Calculated properties

When PbCd₃Se₂TeS (space group Fmm2, no. 42) is calculated with PET-OMat-S (machine-learned potential) (remark: doubtful: the cell and its end members may not have kept one structure), the alloy formation enthalpy from the Pmm2 parent compounds PbCd₃Se₂Te₂ and PbCd₃Se₂S₂ is -0.537 meV/atom. We ran PBEsol+DMFT on the (110) surface of TiRhCoSn (space group F-43m) (4.4 Å film) (remark: not the ground state) and found that its largest paramagnetic-state d-shell local moment at long times is 0.170 μB, its max. d-shell μ_inst is 1.572 μB and its quasiparticle mass enhancement is 1.228.